Calculated properties

* tetragonal Cs2EuAt4 [I4/mmm, tetragonal]: r²SCAN+rVV10 principal EFG component V_zz at the Cs site -2.14 ×10²¹ V/m², η_Q(Cs) 0.00, absolute value of the nuclear quadrupole coupling constant of cesium 0.177 MHz, Cs NQR frequency ν_NQR (highest line) 0.038 MHz, principal EFG component V_zz at the Eu site -2.64 ×10²¹ V/m², η_Q(Eu) 0.00
* tetragonal Ba-Ag-Zn-Sn compound Ba2Ag3Zn4Sn [P-4m2, tetragonal]: r2SCAN meta-GGA ω_p 3.55 eV, square root of the mean-square Fermi velocity 4.87 ×10⁵ m/s, ρλ 21.2 ×10⁻¹⁶ Ω m², lowest free-carrier plasma energy 2.56 eV, plasma frequency along the direction where it is highest 3.95 eV, resistivity scaling figure of merit ρλ for the best axis 16.9 ×10⁻¹⁶ Ω m²